First-principles data

1. TaVMoO8 (Cm): MACE-MPA-0 (machine-learned potential) average volume per atom 13.9 Å³ per atom